Q: What does MACE-MPA-0+D3(BJ) (machine-learned potential) give for GaB$_3$N$_4$ [P$\bar{4}$3m]?
A: The Voigt–Reuss–Hill shear modulus is 201.9 GPa, the isotropic Young's modulus in the Voigt–Reuss–Hill (VRH) scheme is 497.5 GPa, the highest phonon frequency at q = 0 for the cell used in the calculation is 1036 1/cm, the formation energy referenced to the F$\bar{4}$3m phases of GaN and BN is 319.3 meV/atom, the Poisson's ratio (Hill) is 0.232 and the empirically estimated Vickers hardness is 30.49 GPa.

Q: What does GGA-PBEsol give for Ru$_5$Sn$_7$ [I4mm]?
A: The Voigt–Reuss–Hill shear modulus is 56.40 GPa, the isotropic Young's modulus in the Voigt–Reuss–Hill (VRH) scheme is 149.9 GPa, the second-order elastic constant C$_{11}$ is 233.6 GPa, the second-order elastic constant C$_{12}$ is 115.8 GPa, the second-order elastic constant C$_{13}$ is 108.3 GPa and the second-order elastic constant C$_{33}$ is 191.0 GPa.

Q: What does PET-OMat-S (machine-learned potential) give for BeZn$_4$S$_3$Te$_2$ [R3m]?
A: The Voigt–Reuss–Hill shear modulus is 26.01 GPa, the isotropic Young's modulus in the Voigt–Reuss–Hill (VRH) scheme is 67.68 GPa, the second-order elastic constant C$_{11}$ is 89.18 GPa, the second-order elastic constant C$_{12}$ is 41.02 GPa, the second-order elastic constant C$_{13}$ is 32.72 GPa and the second-order elastic constant C$_{33}$ is 120.5 GPa.

Task: estimate the PET-OMat-S (machine-learned potential) result for Fe$_2$CoPd$_3$ [P4/mmm].
Answer: Voigt–Reuss–Hill shear modulus 75.01 GPa, isotropic Young's modulus in the Voigt–Reuss–Hill (VRH) scheme 191.6 GPa, second-order elastic constant C$_{11}$ 278.2 GPa, second-order elastic constant C$_{12}$ 39.88 GPa, second-order elastic constant C$_{13}$ 108.4 GPa and second-order elastic constant C$_{33}$ 219.6 GPa

Q: What does r²SCAN give for AgAlSiTeSe3 [P1]?
A: The Voigt–Reuss–Hill shear modulus is 19.04 GPa, the isotropic Young's modulus in the Voigt–Reuss–Hill (VRH) scheme is 48.57 GPa, the formation energy referenced to the I$\bar{4}$ phases of AgAlSiTe$_4$ and AgAlSiSe$_4$ is 10.34 meV/atom, the Poisson's ratio (Hill) is 0.275, the longitudinal sound speed in the polycrystalline material is 3.600 km s⁻¹ and the polycrystalline transverse sound velocity is 2.004 km s⁻¹.

Task: estimate the PET-MAD-S 1.6 (machine-learned potential) result for Cs$_2$Sr$_2$STe$_2$ [C2/m].
Answer: Voigt–Reuss–Hill shear modulus 7.05 GPa, isotropic Young's modulus in the Voigt–Reuss–Hill (VRH) scheme 18.31 GPa, Poisson's ratio (Hill) 0.300, longitudinal sound speed in the polycrystalline material 2.567 km s⁻¹, polycrystalline transverse sound velocity 1.373 km s⁻¹ and elastic Debye temperature θ$_D$ 127.2 K

Task: estimate the GGA-PBEsol result for Sr$_2$GdNbO$_6$ [P2$_1$/c].
Answer: Voigt–Reuss–Hill shear modulus 70.50 GPa, isotropic Young's modulus in the Voigt–Reuss–Hill (VRH) scheme 181.5 GPa, largest local magnetic moment (spin contribution) 6.831 Bohr magnetons and Poisson's ratio (Hill) 0.287

Q: What does MACE-MPA-0 (machine-learned potential) give for CrTi$_2$MoN$_4$ [P3m1]?
A: The Voigt–Reuss–Hill shear modulus is 156.6 GPa, the isotropic Young's modulus in the Voigt–Reuss–Hill (VRH) scheme is 405.6 GPa, the second-order elastic constant C$_{11}$ is 551.0 GPa, the second-order elastic constant C$_{12}$ is 189.8 GPa, the second-order elastic constant C$_{13}$ is 212.6 GPa and the second-order elastic constant C$_{33}$ is 644.2 GPa.

Task: estimate the HSE result for Zr$_4$Rh$_4$Sb$_3$As [P$\bar{4}$3m].
Answer: Voigt–Reuss–Hill shear modulus 72.47 GPa, isotropic Young's modulus in the Voigt–Reuss–Hill (VRH) scheme 188.4 GPa, formation energy referenced to the F$\bar{4}$3m phases of ZrRhSb and ZrRhAs 16.93 meV/atom, Poisson's ratio (Hill) 0.300, longitudinal sound speed in the polycrystalline material 5.487 km s⁻¹ and polycrystalline transverse sound velocity 2.932 km s⁻¹

Task: estimate the MEAM (force field) result for FeCo6Ni5 [Immm].
Answer: Voigt–Reuss–Hill shear modulus 91.46 GPa, isotropic Young's modulus in the Voigt–Reuss–Hill (VRH) scheme 239.1 GPa, Poisson's ratio (Hill) 0.307, longitudinal sound speed in the polycrystalline material 6.128 km s⁻¹, polycrystalline transverse sound velocity 3.231 km s⁻¹ and elastic Debye temperature θ$_D$ 482.1 K

Task: estimate the MACE-MPA-0 (machine-learned potential) result for cubic calcium metagermanate perovskite.
Answer: Voigt–Reuss–Hill shear modulus 116.3 GPa, isotropic Young's modulus in the Voigt–Reuss–Hill (VRH) scheme 279.0 GPa, second-order elastic constant C$_{11}$ 276.6 GPa, second-order elastic constant C$_{12}$ 93.41 GPa, second-order elastic constant C$_{44}$ 136.5 GPa and Poisson's ratio (Hill) 0.199
As measured, CaGeO3 (perovskite, Pnma) has a shear modulus of 109 GPa (isotropic aggregate value).

Q: What does GGA-PBEsol give for CaZrGe$_2$O$_7$ [C2] (remark: doubtful: the cell is unstable against strain in DFT)?
A: The Voigt–Reuss–Hill shear modulus is 23.58 GPa, the isotropic Young's modulus in the Voigt–Reuss–Hill (VRH) scheme is 66.49 GPa, the Poisson's ratio (Hill) is 0.410, the longitudinal sound speed in the polycrystalline material is 5.940 km s⁻¹, the polycrystalline transverse sound velocity is 2.320 km s⁻¹ and the elastic Debye temperature θ$_D$ is 329.7 K.

Q: What does SevenNet-0 (machine-learned potential) give for BaPt$_2$InSn [P2$_1$/m]?
A: The Voigt–Reuss–Hill shear modulus is 18.16 GPa, the isotropic Young's modulus in the Voigt–Reuss–Hill (VRH) scheme is 50.42 GPa, the Poisson's ratio (Hill) is 0.389, the longitudinal sound speed in the polycrystalline material is 3.134 km s⁻¹, the polycrystalline transverse sound velocity is 1.338 km s⁻¹ and the elastic Debye temperature θ$_D$ is 154.2 K.

Task: estimate the PET-OMat-S (machine-learned potential) result for HfNb$_3$Ag$_4$Ge$_8$ [I4mm].
Answer: Voigt–Reuss–Hill shear modulus 42.28 GPa, isotropic Young's modulus in the Voigt–Reuss–Hill (VRH) scheme 112.8 GPa, highest phonon frequency at q = 0 for the cell used in the calculation 221.8 1/cm, formation energy referenced to the P4/nmm phases of HfAgGe$_2$ and NbAgGe$_2$ 4.265 meV/atom, Poisson's ratio (Hill) 0.334 and longitudinal sound speed in the polycrystalline material 4.406 km s⁻¹

Q: What does EAM (force field) give for Co$_5$Ni$_4$Cu$_3$ [Cm]?
A: The Voigt–Reuss–Hill shear modulus is 67.69 GPa, the isotropic Young's modulus in the Voigt–Reuss–Hill (VRH) scheme is 177.9 GPa, the Poisson's ratio (Hill) is 0.314, the longitudinal sound speed in the polycrystalline material is 5.310 km s⁻¹, the polycrystalline transverse sound velocity is 2.766 km s⁻¹ and the elastic Debye temperature θ$_D$ is 411.1 K.

Task: estimate the SevenNet-0 (machine-learned potential) result for Ag$_2$NiGaF$_8$ [Cmmm].
Answer: Voigt–Reuss–Hill shear modulus 10.10 GPa, isotropic Young's modulus in the Voigt–Reuss–Hill (VRH) scheme 28.68 GPa, Poisson's ratio (Hill) 0.420, longitudinal sound speed in the polycrystalline material 3.882 km s⁻¹, polycrystalline transverse sound velocity 1.440 km s⁻¹ and elastic Debye temperature θ$_D$ 201.4 K

Task: estimate the MACE-MPA-0 (machine-learned potential) result for Ti$_2$PtNiAl$_2$ [P$\bar{6}$m2].
Answer: Voigt–Reuss–Hill shear modulus 52.30 GPa, isotropic Young's modulus in the Voigt–Reuss–Hill (VRH) scheme 139.6 GPa, second-order elastic constant C$_{11}$ 291.6 GPa, second-order elastic constant C$_{12}$ 138.0 GPa, second-order elastic constant C$_{13}$ 93.18 GPa and second-order elastic constant C$_{33}$ 144.2 GPa

Task: estimate the PET-OMAD-S (machine-learned potential) result for Hf$_2$Zr$_2$C [C2/m].
Answer: Voigt–Reuss–Hill shear modulus 47.57 GPa, isotropic Young's modulus in the Voigt–Reuss–Hill (VRH) scheme 124.0 GPa, Poisson's ratio (Hill) 0.304, longitudinal sound speed in the polycrystalline material 4.147 km s⁻¹, polycrystalline transverse sound velocity 2.202 km s⁻¹ and elastic Debye temperature θ$_D$ 276.2 K

Q: What does MACE-MPA-0 (machine-learned potential) give for TiRu$_2$Ni$_2$Al$_3$ [Amm2]?
A: The Voigt–Reuss–Hill shear modulus is 88.91 GPa, the isotropic Young's modulus in the Voigt–Reuss–Hill (VRH) scheme is 230.2 GPa and the Poisson's ratio (Hill) is 0.295.

Q: What does PET-OMAD-S (machine-learned potential) give for Ag3AuS2 [Ibam] (remark: doubtful: it relaxed to a cell whose proportions differ from the given one's by over 8%)?
A: The Voigt–Reuss–Hill shear modulus is 5.40 GPa, the isotropic Young's modulus in the Voigt–Reuss–Hill (VRH) scheme is 15.67 GPa, the Poisson's ratio (Hill) is 0.451, the longitudinal sound speed in the polycrystalline material is 2.637 km s⁻¹, the polycrystalline transverse sound velocity is 0.786 km s⁻¹ and the elastic Debye temperature θ$_D$ is 100.8 K.

Q: What does GGA-PBEsol give for Pb$_3$Sn$_3$S$_2$Se$_4$ [P$\bar{3}$m1]?
A: The Voigt–Reuss–Hill shear modulus is 31.60 GPa, the isotropic Young's modulus in the Voigt–Reuss–Hill (VRH) scheme is 79.93 GPa, the second-order elastic constant C$_{11}$ is 96.72 GPa, the second-order elastic constant C$_{12}$ is 28.54 GPa, the second-order elastic constant C$_{13}$ is 44.33 GPa and the second-order elastic constant C$_{33}$ is 81.67 GPa.

Task: estimate the MACE-MPA-0 (machine-learned potential) result for Fe$_6$PdPt$_3$Ni$_4$ [P1].
Answer: Voigt–Reuss–Hill shear modulus 69.45 GPa, isotropic Young's modulus in the Voigt–Reuss–Hill (VRH) scheme 185.1 GPa, highest phonon frequency at q = 0 for the cell used in the calculation 240.3 1/cm, formation energy referenced to the C2/m phases of Fe$_3$Pt$_2$Ni$_2$ and Fe$_3$Pd$_2$Ni$_2$ -0.235 meV/atom, Poisson's ratio (Hill) 0.333 and longitudinal sound speed in the polycrystalline material 4.901 km s⁻¹

Task: estimate the PET-MAD-S 1.6+D3(BJ) (machine-learned potential) result for Hg$_8$MgCdSe$_8$Te$_2$ [C2].
Answer: Voigt–Reuss–Hill shear modulus 12.28 GPa, isotropic Young's modulus in the Voigt–Reuss–Hill (VRH) scheme 33.88 GPa, highest phonon frequency at q = 0 for the cell used in the calculation 280.2 1/cm, formation energy referenced to the Imm2 phases of Hg$_4$CdSe$_4$Te and Hg$_4$MgSe$_4$Te 0.264 meV/atom, Poisson's ratio (Hill) 0.379 and longitudinal sound speed in the polycrystalline material 2.947 km s⁻¹

Q: What does MACE-MPA-0 (machine-learned potential) give for BaLaAsSe [R3m]?
A: The Voigt–Reuss–Hill shear modulus is 29.75 GPa, the isotropic Young's modulus in the Voigt–Reuss–Hill (VRH) scheme is 74.19 GPa, the second-order elastic constant C$_{11}$ is 86.89 GPa, the second-order elastic constant C$_{12}$ is 27.47 GPa, the second-order elastic constant C$_{13}$ is 33.70 GPa and the second-order elastic constant C$_{33}$ is 76.44 GPa.

Q: What does PET-MAD-S 1.6 (machine-learned potential) give for CsGeBiBr$_6$ [P312]?
A: The Voigt–Reuss–Hill shear modulus is 4.10 GPa, the isotropic Young's modulus in the Voigt–Reuss–Hill (VRH) scheme is 11.24 GPa, the second-order elastic constant C$_{11}$ is 21.66 GPa, the second-order elastic constant C$_{12}$ is 12.60 GPa, the second-order elastic constant C$_{13}$ is 11.67 GPa and the second-order elastic constant C$_{33}$ is 17.59 GPa.

Q: What does EAM (force field) give for MoCo$_2$Al [Fm$\bar{3}$m]?
A: The Voigt–Reuss–Hill shear modulus is 34.34 GPa, the isotropic Young's modulus in the Voigt–Reuss–Hill (VRH) scheme is 95.11 GPa, the second-order elastic constant C$_{11}$ is 153.3 GPa, the second-order elastic constant C$_{12}$ is 129.4 GPa, the second-order elastic constant C$_{44}$ is 67.24 GPa and the Poisson's ratio (Hill) is 0.385.

Task: estimate the PET-OMAD-S (machine-learned potential) result for YSc$_2$In$_3$Te$_6$ [C2/m].
Answer: Voigt–Reuss–Hill shear modulus 23.52 GPa, isotropic Young's modulus in the Voigt–Reuss–Hill (VRH) scheme 57.16 GPa, Poisson's ratio (Hill) 0.215, longitudinal sound speed in the polycrystalline material 3.306 km s⁻¹, polycrystalline transverse sound velocity 1.991 km s⁻¹ and elastic Debye temperature θ$_D$ 210.8 K

Task: estimate the GGA-PBEsol result for ZnSiAsP [I2$_1$2$_1$2$_1$].
Answer: Voigt–Reuss–Hill shear modulus 49.29 GPa, isotropic Young's modulus in the Voigt–Reuss–Hill (VRH) scheme 123.5 GPa, formation energy referenced to the I$\bar{4}$2d phases of ZnSiP$_2$ and ZnSiAs$_2$ 8.183 meV/atom, Poisson's ratio (Hill) 0.253, longitudinal sound speed in the polycrystalline material 6.003 km s⁻¹ and polycrystalline transverse sound velocity 3.451 km s⁻¹

Task: estimate the MACE-MPA-0+D3(BJ) (machine-learned potential) result for Ba$_2$SrIn$_2$As$_3$P [Cm].
Answer: Voigt–Reuss–Hill shear modulus 21.57 GPa, isotropic Young's modulus in the Voigt–Reuss–Hill (VRH) scheme 55.37 GPa, highest phonon frequency at q = 0 for the cell used in the calculation 227.5 1/cm, formation energy referenced to the C2/m phases of Ba$_2$SrIn$_2$As$_4$ and Ba$_2$SrIn$_2$P$_4$ 6.434 meV/atom, Poisson's ratio (Hill) 0.283 and longitudinal sound speed in the polycrystalline material 3.646 km s⁻¹

Q: What does SevenNet-l3i5 (machine-learned potential) give for MoWFe6Si4 [I4/mmm]?
A: The Voigt–Reuss–Hill shear modulus is 74.63 GPa, the isotropic Young's modulus in the Voigt–Reuss–Hill (VRH) scheme is 200.2 GPa, the highest phonon frequency at q = 0 for the cell used in the calculation is 366.6 1/cm, the formation energy referenced to the P4/mmm phases of WFe$_3$Si$_2$ and MoFe$_3$Si$_2$ is 2.899 meV/atom, the Poisson's ratio (Hill) is 0.341 and the longitudinal sound speed in the polycrystalline material is 6.017 km s⁻¹.

Task: estimate the MACE-MPA-0 (machine-learned potential) result for RuCoCu2Al6 [P3m1].
Answer: Voigt–Reuss–Hill shear modulus 75.33 GPa, isotropic Young's modulus in the Voigt–Reuss–Hill (VRH) scheme 189.9 GPa, second-order elastic constant C$_{11}$ 220.5 GPa, second-order elastic constant C$_{12}$ 79.27 GPa, second-order elastic constant C$_{13}$ 76.06 GPa and second-order elastic constant C$_{33}$ 291.9 GPa

Task: estimate the PET-OMat-S (machine-learned potential) result for SrNi$_4$P$_2$ [P4$_2$/mnm].
Answer: Voigt–Reuss–Hill shear modulus 69.52 GPa, isotropic Young's modulus in the Voigt–Reuss–Hill (VRH) scheme 177.4 GPa, second-order elastic constant C$_{11}$ 194.8 GPa, second-order elastic constant C$_{12}$ 88.16 GPa, second-order elastic constant C$_{13}$ 105.3 GPa and second-order elastic constant C$_{33}$ 200.3 GPa